We ran r2SCAN meta-GGA on intermetallic CoCuAl3 (I4mm) (in the RuCuAl3 lattice) and found that its computed band gap is 0.0 eV.
When Be2Zn3Se2Te3 (R3m) is calculated with HSE06 hybrid DFT, the computed band gap is 2.1 eV.
We ran SCAN on Na4TeO5 (I4) (biaxially strained by +0.5% in the (110) plane) and found that its computed band gap is 2.3 eV.
We ran revTPSS on scheelite calcium wolframate (uniaxial strain ∥ [001]: +1.5%) and found that its computed band gap is 4.2 eV.
We ran DFT (PBEsol) on the indium aluminum antimonide In4Al3Sb7 (R3m) (biaxially strained by -1.5% in the (0001) plane) and found that its computed band gap is 0.2 eV.
We ran DFT (PBEsol) on Y4SiO8 (C2/m) (at a pressure of 6 GPa) and found that its computed band gap is 3.6 eV.
We ran r²SCAN+rVV10 on WTa3Te8 (P-6m2) and found that its computed band gap is 0.0 eV.
We ran HSE06 hybrid DFT on CaLaAgSe3 (P21/m) and found that its computed band gap is 1.7 eV.
We ran DFT-LDA on BiPTe2S4 (P1) and found that its computed band gap is 1.0 eV.
When CS2 (Cmce) (+1.5% biaxial strain in the (010) plane) is calculated with DSH, the computed band gap is 6.0 eV.
We ran HSEsol on AuCl3 (P21/c) and found that its computed band gap is 2.5 eV.
We ran rev-vdW-DF2 on the hafnium niobium selenide Hf3NbSe8 (P-6m2) (in the Mo3NbSe8 lattice) and found that its computed band gap is 0.0 eV.
We ran HSE06 hybrid DFT on the hafnium aluminum nitride Hf5Al2N3 (R-3m) (+1% uniaxial deformation along [11-20], cell otherwise fixed) and found that its computed band gap is 0.0 eV.
We ran HSE06 hybrid DFT on HfMo3C2N2 (C2/m) and found that its computed band gap is 0.0 eV.
We ran r²SCANh on Al4BP5 (I-4m2) and found that its computed band gap is 1.8 eV.
When C12H36Cl12O6S6Tc3 (P-1) (at a pressure of 3 GPa) is calculated with r²SCAN0, the computed band gap is 4.2 eV.
We ran r2SCAN meta-GGA on the potassium beryllium fluoride KBe2F5 (C2) and found that its computed band gap is 8.4 eV.
When Sc3GaSe3S3 (R3) is calculated with DFT (PBEsol), the computed band gap is 0.8 eV.
We ran HSE06 hybrid DFT on Cu2InGaS4 (I-42m) (at 1.5 GPa) and found that its computed band gap is 1.6 eV.
When the hafnium zirconium tin sulfide Hf2ZrSnS8 (P1) (at a pressure of 1 GPa) is calculated with GW (G₀W₀@r²SCAN), the computed band gap is 1.5 eV.
We ran GLLB-SC on CFN (Imm2) and found that its computed band gap is 10.1 eV.
We ran rSCAN on hexagonal InGaO3 (P63/mmc) (+3.38% shear strain between [11-20] and [0001]) and found that its computed band gap is 2.1 eV. Experiment gives unstrained InGaO3 (β-Ga2O3 type, C2/m) a band gap of 3.3 eV (approximate).
We ran HSE06 hybrid DFT on cubic perovskite LaCuO3 (at a pressure of 4 GPa) and found that its computed band gap is 0.0 eV.
When the iron nickel sulfide Fe3NiS6 (R-3) is calculated with HSE06 hybrid DFT (remark: doubtful), the computed band gap is 0.0 eV.